DFT results

amorphous ternary oxide containing indium and zinc in a mole ratio of 5 to 1, O atom (bonded to 4 In; 2.74 Å from the defect) at an O vacancy holding one H (charge +1; as H on metal; the missing O was bonded to 3 In and 1 Zn; nearest metals In at 2.1 Å, In at 2.2 Å, In at 2.6 Å, Zn at 3.3 Å and In at 3.4 Å) by LAK on r²SCAN geometries (remark: such values missed their lab check; a learned potential made the glass) => electric quadrupole coupling constant C_Q of the O-17 nucleus -1.70 MHz
gas-phase reaction e + WF<sub>5</sub>(NiPr<sub>2</sub>) → NiPr<sub>2</sub>⁺ + WF<sub>5</sub>⁻ + e (ion-pair formation, rearranged cation) by r²SCAN-D4//ωB97X-D3(BJ) (remark: not checked against measurements) => 0 K thermochemical threshold energy 5.79 eV
gas-phase pre-insertion complex of Ta(CH<sub>3</sub>)<sub>3</sub>Cl<sub>2</sub> and GeH<sub>2</sub> leading to Ta(GeH<sub>2</sub>CH<sub>3</sub>)(CH<sub>3</sub>)<sub>2</sub>Cl<sub>2</sub>, singlet state by ωB97X-D3(BJ) => length of the Ta–C bond that is cleaved in the reaction 2.18 Å, bond order (Mayer) of the Ta–C bond broken on going from reactants to products 1.13, Ta–Ge distance (bond formed in the reaction) 2.83 Å, MBO(Ta–Ge) for the bond formed during the reaction 0.45, Ge–C distance (bond formed in the reaction) 3.38 Å, MBO(Ge–C) for the bond formed during the reaction 0.02
surface Co(CO)<sub>4</sub> splitting into Co(CO)<sub>3</sub> and CO, all adsorbed, on Co/Si-terminated CoSi(100) precovered with 2.6 N(CH<sub>3</sub>)<sub>2</sub> per nm², in-plane cell area 1.17 nm² by optB88-vdW//rev-vdW-DF2 (remark: the same calculation in rev-vdW-DF2 missed its lab check on clean surfaces' barriers; an adsorbed state may be short-lived; it may split as it lands; the barrier may be too high, as the path starts above the reactants' lowest state; the saddle is mainly another motion than the bond's breaking) => activation energy from the adsorbed reactant 0.56 eV
Ga on Si's site near the interface of Si3N4 on the polar faces of GaN, 5.0 Å into the amorphous Si3N4 from interface 2, the N face, (000-1), of GaN against Si3N4, at a site bonded to 4 N by HSE (remark: one site in one model) => total spin magnetization in charge state -1 0.00 μ_B, shortest bond distance from the Ga atom, to a neighbouring N, charge state -1 1.872 Å, IAO atomic charge of Ga for the defect in charge state -1 0.94 e
(101)-oriented alpha-cristobalite SiO<sub>2</sub> with 4.9 Q3 Si-OH surface sites per nm², band of the symmetric C-H stretch of CH3 bonded to N (4 modes per cell) at the reacting site after the step Hf-O-H* + SiH(NMe2)3 → Hf-O-SiH(NMe2)2* + HNMe2 (earlier: HfCl4 binds at O-H and loses Cl as HCl, then H2O replaces the grafted group's Cl with OH, releasing HCl (three times)), in-plane cell area of 1.6 nm² by r²SCAN+rVV10 (remark: the product may have lower forms) => average interatomic distance in the bonds that stretch 1.098 Å, longitudinal Cartesian force constant between the bonded atoms 28.4 eV/Å²
gaseous As(iPr)3, name: triisopropylarsine by ωB97X-D3(BJ) => minimum As–C distance between central atom and ligand 1.977 Å, longest centre–ligand distance r<sub>max</sub>(As–C) 1.987 Å, min ∠C-As-C 100 deg, widest C–As–C angle 102 deg
amorphous In-Ga-Zn-O (In:Ga:Zn = 5:1:3), O atom (neighbours Zn at 1.97 Å (which has 4 O), Zn at 1.99 Å (4 O), In at 2.07 Å (5 O), In at 2.20 Å (6 O)), no defects, quench #6, broadening = 1 eV, energy calibrated to expt. ZnO peak by LAK with a full core hole on r²SCAN geometries (remark: such values missed their lab check; a learned potential made the glass) => O K-edge XANES onset energy at σ = 0.25 Mb 532.04 eV, E<sub>centroid</sub> (O K-edge XAS, 528–548 eV) 538.36 eV, photon energy of the 1st of 2 absorption maxima at the oxygen K edge 535.3 eV, absorption peak position E<sub>peak</sub> at the O K edge (peak 2 of 2) 537.7 eV
indium gallium zinc oxide (R3m, No. 160), substitutional cerium impurity at the indium site, ordered structure, charge state +1, phonon-carrier scattering neglected, directionally averaged by r²SCAN + T-matrix and Boltzmann transport (remark: this method missed its lab check on dopants that give free carriers; the defect's scattering is probably a little low; the real, disordered material conducts heat much less well) => lattice contribution to the thermal conductivity at 300 K with 1 × 10¹⁷ defects per cm³ 24.0 W m-1 K-1, lattice thermal conductivity at 300 K for a defect concentration of 1 × 10¹⁸ cm⁻³ 24.0 W m-1 K-1, phononic thermal conductivity at 300 K with 1 × 10¹⁹ defects per cubic centimetre 23.7 W m-1 K-1, κ<sub>L</sub> at 300 K with 1 × 10²⁰ defects/cm³ 22.1 W m-1 K-1, κ<sub>L</sub> at 300 K with 1 × 10²¹ defects/cm³ 15.9 W m-1 K-1
monoclinic ZrO2 (P21/c), Mn on Zr's site, charge +2, spin 1/2, about C1 symmetry, nucleus: Zr with 7 O at 2.03 to 2.33 Å, 3.94 Å from the atom with the most spin by DD-PBE0 on HSE06 geometries (remark: hardly checked against measurements for such a metal; the ground state is unsure; may be spin-contaminated; the isotropic part is numerically unsure by about 3 MHz; the isotropic part lacks core polarization) => ⁹¹Zr Fermi contact term A<sub>iso</sub> -16.9 MHz
S substituting for Si at the (114)[1-10] symmetric tilt grain boundary in C11b WSi2, one solute atom per 0.82 nm² by r²SCAN (remark: not checked against measurements) => free-surface segregation energy ΔE<sub>seg</sub>^FS in WSi<sub>2</sub>, relative to the solute on a substitutional bulk site, with the solute where cleavage leaves it (negative = segregation favored) -2.82 eV
diamond cubic Si (Fd-3m), Au on Si's site next to S on Si's site, net spin 2 μB at charge +1 and 1 μB at charge 0 by HSE (remark: the spin is unsure; such values missed their lab check) => emission linewidth at 0 K for electron capture by the +1 charge state 0.11 eV, spectral width of the emission at T = 0 K (h⁺ capture, initial q = 0) 0.12 eV
gas-phase protolysis TaH3Cp2 + PH3 → TaH2(PH2)Cp2 + H2 by ωB97M-V//ωB97X-D3(BJ) (remark: this method missed its lab check on transition metals' reaction enthalpies) => enthalpy of reaction at 298 K -15.8 kJ mol⁻¹, ΔG<sub>rxn</sub> (100 °C, 1 bar) -2.5 kJ mol⁻¹, ΔG<sub>rxn</sub> (200 °C, 1 bar) 0.7 kJ mol⁻¹, ΔG<sub>rxn</sub> (300 °C, 1 bar) 3.7 kJ mol⁻¹, ΔG<sub>rxn</sub> (400 °C, 1 bar) 6.4 kJ mol⁻¹
Al2O3 on cation-terminated In0.5Ga0.5As(001), O atom (bonded to 1 Al at 1.81 Å, 1 Ga at 1.97 Å and 1 In at 2.15 Å; 5.0 Å from the defect's centre; 0.2 Å into the amorphous Al2O3 from the interface) at an O vacancy (charge +2; at the interface) in a stack by PBEsol ΔSCF on HSE06 geometries (remark: atoms' shifts narrowly missed their lab check; one small model of the interface; the alloy is an ordered stand-in; not converged with the cell's size) => E<sub>B</sub>(O 1s, with defect) − E<sub>B</sub>(O 1s, same atom without defect) 1.21 eV, O 1s binding-energy shift excluding final-state screening, vs. the same atom with no defect 1.38 eV
β-Si<sub>3</sub>N<sub>4</sub>(0001) slab capped with 6.0 OH/nm² and 6.0 NH/nm², etch step (*N)2SiF2 + HF(g) → (*N)SiF3 + *NH (HF breaking the Si-N back bond; once the site has reacted with 1 HF; the site also has a dative bond to *NH2), simulation cell of 1.50 nm² by RPBE//r²SCAN+rVV10 (remark: r2SCAN+rVV10 missed its lab check on barriers; the saddle covers only part of the step; the surface is metastable, as it has a lower form) => energy barrier from the adsorbed reactants to the transition state 0.97 eV, E(TS) − E(separated reactants) 0.59 eV, ΔE‡_rev 0.62 eV
hexagonal La2O3 (P-3m1), Sn on La's site, charge -2, spin 1/2, about C1 symmetry, nucleus: La with 7 O at 2.32 to 2.81 Å, 4.03 Å from the atom with the most spin, mean of 2 alike by DD-PBE0 on HSE06 geometries (remark: this charge is never the stable one; the isotropic part lacks core polarization) => isotropic hyperfine constant a<sub>iso</sub> of ¹³⁹La 16.8 MHz, ¹³⁹La dipolar hyperfine term A<sub>dip</sub> (A∥ = A<sub>iso</sub> + 2A_dip) 2.34 MHz
polar orthorhombic HfO<sub>2</sub> (space group 29) with cation-site Lu at 6.25% and compensating O vacancies on 1.56% of the O sublattice, in-plane lattice fixed to the polar phase's (111) plane at 0% biaxial strain, most stable orientation of this phase, one Hf<sub>30</sub>Lu<sub>2</sub>O<sub>63</sub> special quasirandom structure by DFT-LDA (remark: not checked against measurements) => energy relative to the polar orthorhombic Pca2_1 film 0.0 meV per formula unit
BiSbTe<sub>3</sub> (P2/m, No. 10), substitutional platinum impurity at the bismuth site, atomically ordered alloy by DD-RSH-CAM => shortest Pt–Te bond length, q = +1 2.71 Å, Pt dopant offset from the lattice site at q = +1 0.34 Å, shortest Pt–Te bond length, q = 0 2.68 Å, Pt dopant offset from the lattice site at q = 0 0.28 Å, shortest Pt–Te bond length, q = -1 2.65 Å, Pt dopant offset from the lattice site at q = -1 0.22 Å
wurtzite zinc oxide (P6<sub>3</sub>mc, No. 186), defect pair of a substitutional copper impurity at the zinc site and a substitutional silicon impurity at the zinc site, charge +1, C1 symmetry, local vibrational mode: the 3rd highest of 6 by r²SCAN (remark: its lab check passed, but had no case like this) => harmonic vibrational wavenumber 809 1/cm, wavenumber ν̃ in the harmonic approximation (Si-30 replacing Si-28 on the defect's Si site) 797 1/cm
amorphous ternary oxide containing indium and zinc in a mole ratio of 1 to 5, Zn atom (bonded to 4 O; 3.95 Å from the defect) at an O vacancy holding one H (charge +1; as H on metal; the missing O was bonded to 2 In and 2 Zn; nearest metals Zn at 2.0 Å, Zn at 2.0 Å, In at 2.2 Å, In at 2.9 Å and Zn at 3.2 Å) by r²SCAN (remark: not checked against measurements; a learned potential made the glass; without the cell's charged background, about 0.2 eV higher per unit of positive charge; with the core hole its sign may differ) => initial-state Zn 1s core-level shift (CLS) from the mean Zn binding energy in the defect-free film 0.16 eV, initial-state Zn 1s core-level binding energy shift relative to the same atom in the defect-free structure -0.02 eV
gas-phase dissociative ionization e⁻ + Y(NH2)(OEt)2 → Y(OEt)2⁺ + NH2 + 2 e⁻ by r²SCAN-D4//ωB97X-D3(BJ) (remark: not checked against measurements) => 0 K thermochemical threshold energy 9.16 eV
O vacancy with 2 N in place of 2 O beside it near the interface of orthorhombic Hf0.5Zr0.5O2(100) on amorphous SiO2, offset 0.7 Å from interface no. 1 toward the interior of the orthorhombic Hf<sub>0.5</sub>Zr<sub>0.5</sub>O<sub>2</sub> by HSE (remark: one site in one model; involves a charge at which two N have bonded as N2 or its anion; the defect moves or rebonds away from this site) => total spin magnetization in charge state +3 1 μ_B, largest Hirshfeld atomic magnetic moment, on N, in charge state +3 0.40 μ_B
4H-SiC (P63mc), Nb on Si's site, 4H polytype, charge 0, spin 1/2, on the quasi-cubic site of Si, about C1 symmetry, nucleus: Si with 4 C at 1.86 to 1.89 Å, 3.21 Å from the atom with the most spin by r²SCAN on HSE06 geometries (remark: not fully relaxed; the isotropic part lacks core polarization) => isotropic ²⁹Si hyperfine parameter A<sub>iso</sub> -56.7 MHz, anisotropic ²⁹Si hyperfine constant b (A∥ = a + 2b) -2.47 MHz
cristobalite-like germanium diselenide (I-42d, No. 122), interstitial titanium by r²SCAN+rVV10 (remark: this charge state isn't settled) => net atomic charge of Ti from Bader analysis, defect charge state +1 1.36 e